HSEsol run on Pd6TeSe7 (Cm) finished: electronic DOS in a window of about ±0.4 eV centered on the Fermi energy = 0.316 states/eV per atom